Formula & Space group & Case & Functional & Remark & Binding energy E$_{b}$ between the vacancy and the N interstitial (zero-point vibrations omitted, positive if binding is favourable) [eV] & Trapping energy of interstitial nitrogen at the vacancy (positive if trapping is favourable, including r2SCAN zero-point energy) [eV] \\
\hline
VSi$_{2}$ & P6$_{2}$22 & nitrogen trapped by the silicon vacancy, N next to 1 Si and 3 V & PBEsol on rescaled r2SCAN geometries & not checked against measurements & 1.55 & 1.58 \\
TiC & Fm-3m & N trapped at a vacancy of Ti, N next to 5 Ti, host C displaced off the lattice sites & r2SCAN+rVV10 on rescaled r2SCAN geometries & not checked against measurements; the lowest interstitial has a host atom off its site, which may take a high barrier to reach; in the undisturbed crystal it would dissolve less, bind to vacancies much more strongly and perhaps move faster; the lone vacancy reconstructs, with host C displaced off the lattice sites & 3.52 & 3.52 \\